Simulation summary

| compound | functional | free energy of segregation to grain boundaries [eV] | segregation energy at the deepest site [eV] | volume added per dissolved atom [Å³] |
|---|---|---|---|---|
| Ru solute in Cu at 600 K | DFT-r2SCAN | -0.176 | -0.251 | 3.059 |
| Li in Cu at 800 K | DFT-r2SCAN | -0.248 | -0.238 | 0.374 |
| Au solute in Ni at 400 K | DFT-r2SCAN | -0.609 | -0.970 | 7.645 |
| P solute in Rh at 800 K | DFT-r2SCAN | -1.445 | -1.975 | -1.779 |
| B solute in Al at 600 K | DFT-r2SCAN | -0.772 | -1.064 | 10.826 |
| In solute in Ti at 750 K | DFT-r2SCAN | -0.310 | -0.322 | 3.718 |
| K in Co at 400 K | DFT-r2SCAN | -2.553 | -2.936 | 12.965 |
| Sc in Ni at 850 K | DFT-r2SCAN | -0.909 | -1.041 | 7.507 |
| Co in W at 900 K | DFT-r2SCAN | -1.269 | -1.791 | -3.483 |
| Ga solute in W at 800 K | DFT-r2SCAN | -1.007 | -1.350 | -1.293 |